Computed values

compound, symmetry, system, functional, distance from Sr to O (the 3 nearest O) [Å], stretching force constant between Sr and O (the 3 nearest O) [eV/Å²], distance from Sr to O (the 4th nearest O) [Å], stretching force constant between Sr and O (the 4th nearest O) [eV/Å²], distance from Sr to O (the 5th nearest O) [Å], stretching force constant between Sr and O (the 5th nearest O) [eV/Å²]
ZnInGaO4, R3m, "Sr on Ga's site, ordered model, charge -1", r2SCAN, 2.28, 7.8, 2.30, 6.5, 2.38, 4.5